First-principles data

The (100) face of BaRu4Sb12 in Im-3 was studied in r²SCAN, where its surface energy σ equals 0.87 J/m².
The (10-13) face of Nb2CH in P3m1 was studied in r²SCAN, where its surface energy σ equals 2.29 J/m².
Within r²SCAN, MnScGaS4 in Imma is found to have a largest local moment of 4.30 μ_B, a magnetisation μ0M of 0.00 T and an energetic preference for ferromagnetism over the lowest-lying alternative ordering of -18 meV per magnetic atom.
Hg2Mn3O8 in C2/m was studied in r²SCAN+U (remark: without scattering by spins), where its r2SCAN+U phonon thermal conductivity in the a direction at room temperature from Boltzmann transport theory equals 4.72 W/mK, its lattice contribution to the thermal conductivity along b at room temperature (Peierls–Boltzmann equation, r2SCAN with a Hubbard U correction) equals 4.82 W/mK, its c-axis lattice thermal conductivity at room temperature from the Boltzmann transport equation with r2SCAN+U equals 6.99 W/mK, its r2SCAN+U Boltzmann-transport lattice thermal conductivity κl along the highest-κ direction at room temperature equals 7.12 W/mK and its average lattice thermal conductivity of the isotopically pure crystal at room temperature (BTE, r2SCAN+U) equals 5.32 W/mK.
Ca3Ni4Ga4 in I-43m was studied in Meep, on r²SCAN, where its extinction ratio of the wire-grid polariser at a wavelength of 365 nm equals 20.5 dB and its wire-grid transmission for the passed polarisation at 365 nm equals 64 %.
Within HSEsol, Zn4TeS3 in Pmn21 is found to have a calculated band gap of 2.81 eV.
Within an optimally tuned hybrid with spin-orbit coupling, Ba2Sc2O5 in Pbam is found to have a calculated band gap of 4.87 eV.
HgBeSe2 in I-42d was studied in r²SCAN, where its LTC in the direction of easiest heat flow at room temperature from the phonon Boltzmann equation at the r2SCAN level equals 1.55 W/mK.
Within r²SCAN, Sc3SeS2 in P-3m1 is found to have a bulk elastic modulus of 100 GPa.
Within r²SCAN, Ba6Ti7Ta9O42 in Cm is found to have an average volume per atom of 13.2 Å^3/atom.
Within optB86b-vdW, La2TeI2 in R-3m is found to have a magnetization M of 0.00 μB per atom.
Within r²SCAN, MgZr3O in Cmcm is found to have a r2SCAN resistivity of a square wire of width 8 nm at room temperature, including any spin-orbit correction of 37.6 uOhm cm, a Drude momentum relaxation time of electrons at room temperature in r2SCAN, with any spin-orbit coupling correction included of 10.9 fs, an electrical resistivity due to phonon scattering at 77 K in the Ziman approximation, using r2SCAN with any correction for spin-orbit interaction of 7.29 uOhm cm, an unscreened plasma frequency (r2SCAN, spin-orbit corrected where applicable) of 2.91 eV, a temperature coefficient of resistivity (TCR) due to electron-phonon scattering at room temperature of 0.380 % per K and a ratio of worst-direction to best-direction resistivity in r2SCAN, after any SOC correction of 4.80.
Within PBEsol, Zr2CN in R-3m is found to have an ωln of 39.4 meV, an intrinsic London penetration depth of 37 nm, a coherence length ξ of the defect-free superconductor of 570 nm, a relative spread of the superconducting gap Δk across the Fermi surface of 30 % and a λep⟨(ħω)²⟩ of 1038 meV².
Within r²SCAN+rVV10, CaNi5 in P6/mmm is found to have a bulk elastic modulus of 144 GPa.
Sr2Sb2O7 in Imma was studied in r²SCAN, where its magnetization M equals 0.00 μB per atom.
Within HSE06, PrGeO in R-3m (remark: 4f levels left out) is found to have a calculated band gap of 1.21 eV.
Within r²SCAN, Fe3Ir4 in I4/mmm is found to have a formation energy of -0.14 eV/atom.
Cu2ZnSiSe2S2 in Pc was studied in HSE06, where its average volume per atom equals 19.9 Å^3/atom.
Within r²SCAN, Li2CaBr4 in Cmmm is found to have a formation energy of -1.96 eV/atom.
Rb2Mg2S3 in C2/m was studied in AMSET without the carriers' screening of phonons (r²SCAN's bands fitted to HSE06's, with spin-orbit coupling), where its p-type carrier mobility at 600 K computed with AMSET equals 0.0 cm²/Vs, its maximum p-type power factor at 600 K from AMSET equals 1.3 μW/(cm K²), its S (AMSET, p = 10¹⁹ cm⁻³, T = 600 K) equals 537 uV/K, its ZT_max (p-type, T = 600 K, κph assumed) equals 0.07, its AMSET-calculated p-type mobility at 600 K along the axis with the second-highest mobility equals 0.0 cm²/Vs and its 1/τ_POP (holes, pure crystal, 600 K) equals 1673.9 per ps.
Cu2ZnGeTe2S2 in C2 was studied in r²SCAN+rVV10, where its phononic thermal conductivity κph parallel to the crystallographic a axis at room temperature from the BTE at the r2SCAN level equals 6.64 W/mK, its κ_lat,b (300 K, BTE, r2SCAN) equals 6.74 W/mK, its phonon thermal conductivity along the c axis at room temperature from r2SCAN Boltzmann transport calculations equals 6.76 W/mK, its phonon mean free path at 50% cumulative lattice thermal conductivity at room temperature (BTE, r2SCAN) equals 132.1 nm, its average lattice thermal conductivity κL at room temperature without isotope scattering (Boltzmann transport equation, r2SCAN) equals 6.80 W/mK and its r2SCAN+rVV10 four-phonon scattering fraction for heat-carrying modes at room temperature equals 12.7 %.
CaMnO2Cl in C2/m was studied in r²SCAN, where its bulk elastic modulus equals 72 GPa.
NaAu4In2 in I4/mcm (element: Na) was studied in a learned potential, harmonic, on a structure that the potential relaxed and DFT didn't, where its MLIP-predicted lowest ω_opt(Γ) (< 0 if imaginary) equals 41 cm-1, its highest Γ-point phonon frequency without LO-TO splitting (machine-learning potential) equals 179 cm-1, its lowest vibrational wavenumber among modes that double the unit cell (machine-learned force field, negative when imaginary) equals -15 cm-1, its largest imaginary phonon frequency from a machine-learning potential (given as negative, 0 if none) equals -15 cm-1 and its maximum phonon frequency (machine-learning potential) equals 181 cm-1.
Measurements on AlSb (F-43m) find a smallest direct gap of 2.22 eV (300 K) and a density of 4.26 g/cm³ (300 K). AlSb was studied in HSE06, where its calculated minimum vertical gap between the valence and conduction bands equals 2.25 eV, its volumetric mass density equals 4.20 g/cc and its E_hull (compound itself excluded from the hull) equals -289 meV atom⁻¹.
Cu2NiSnO4 in P2/m was studied in r²SCAN, where its calculated band gap equals 0.94 eV.
Within r²SCAN, VFeSi2 in P2_1 is found to have a percentage of the positive CTE contribution offset by negative-Grüneisen modes at room temperature (r2SCAN) of 0.00 % and a mean linear thermal expansion coefficient at room temperature within the full quasi-harmonic approximation (r2SCAN) of 10.2 ppm/°C.
Within PBEsol, Y3GeN in P4/mbm is found to have an average volume per atom of 20.3 Å^3/atom.
Within r²SCAN+U, TiWO4 in I4_1/amd is found to have a volumetric mass density of 8.43 g/cc and an E_hull (compound itself excluded from the hull) of 127 meV atom⁻¹.
Pd8AuTe2 in Pnma was studied in r²SCAN, where its magnetization M equals 0.00 μB per atom.
RbV4O10 in C2/m was studied in r²SCAN, where its transparency bandwidth above the lowest plasmon energy equals 0.19 eV, its width of the hyperbolic energy window equals 0.26 eV, its chroma C* equals 6, its L* equals 46, its redness (a*) equals -2 and its b* equals -5.
Within r²SCAN+D4, β′-As2Te3 is found to have a calculated Kane parameter Ep for the transition across the lowest direct bandgap of 0.36 eV.
TlGaSe2 in I4/mcm was studied in r²SCAN+rVV10, where its bulk elastic modulus equals 35 GPa.